Simulation summary

* HfC (hafnium monocarbide) (Fm-3m), stretched along [110], otherwise unconstrained: DFT-r2SCAN distance between the Hf-C neighbours that the load stretches most (at 0% tensile strain) 2.320 Å, distance between the Hf-C neighbours that the load stretches most (at 1% tensile strain) 2.329 Å, distance between the Hf-C neighbours that the load stretches most (at 2.5% tensile strain) 2.343 Å, distance between the Hf-C neighbours that the load stretches most (at 5% tensile strain) 2.368 Å, distance between the Hf-C neighbours that the load stretches most (at 7.5% tensile strain) 2.395 Å, distance between the Hf-C neighbours that the load stretches most (at 10% tensile strain) 2.422 Å